Calculated properties

Calculations on Li4TiCO6 in C2, monoclinic (-3% isotropic strain within the (001) plane) with r2SCAN meta-GGA yield a cell length a of 9.295 angstrom, a b of 5.223 angstrom, a lattice constant c of 5.763 angstrom, a crystallographic density Dx of 2.600 g/cm³, a nearest-neighbor distance averaged over all atoms of 1.645 angstrom and a distance from oxygen to the closest atom in its first coordination shell of 1.271 angstrom.
Calculations on TaWC2 in P4/mmm, tetragonal (+0.75% isotropic strain within the (001) plane) with DFT (PBEsol) yield a cell length a of 3.126 angstrom, a lattice constant c of 4.397 angstrom, a crystallographic density Dx of 15.03 g/cm³, a nearest-neighbor distance averaged over all atoms of 2.199 angstrom, a distance from tantalum to the closest atom in its first coordination shell of 2.199 angstrom and a maximum distance from Ta to its first-shell neighbors of 2.210 angstrom.
Calculations on AgCuAl2 in R3m, rhombohedral with DFT (PBE) yield a cell length a of 2.886 angstrom, a lattice constant c of 25.94 angstrom, a crystallographic density Dx of 6.001 g/cm³, a nearest-neighbor distance averaged over all atoms of 2.661 angstrom, a distance from copper to the closest atom in its first coordination shell of 2.548 angstrom and a maximum distance from Cu to its first-shell neighbors of 2.886 angstrom.
In experiments on CdIn2Se4 (P-42m), a = 5.823 Å (298 K, a = c) and the density is 5.54 g/cm³ (tetragonal pseudocubic). Calculations on CdIn2Se4 in P-42m with DFT (PBEsol) yield a cell length a of 5.782 angstrom, a lattice constant c of 5.922 angstrom, a crystallographic density Dx of 5.519 g/cm³, a nearest-neighbor distance averaged over all atoms of 2.613 angstrom, a distance from cadmium to the closest atom in its first coordination shell of 2.640 angstrom and a maximum distance from Cd to its first-shell neighbors of 2.640 angstrom.